At the PET-MAD-S 1.6 (machine-learned potential) level, In5P4As (R-3m) shows an E_form of -0.1 eV atom⁻¹.
According to DFT (PBEsol), trigonal AlRe8Ti3 (P3m1, no. 156) has an E_form of -0.1 eV atom⁻¹.
At the HSE06 hybrid DFT level, GaAl3P2Sb2 (Cm) shows an E_form of -0.4 eV atom⁻¹.
According to SevenNet-0+D3(BJ) (machine-learned potential), monoclinic ordered ZrSe0.25S0.75 (C2, no. 5) has an E_form of -1.5 eV atom⁻¹.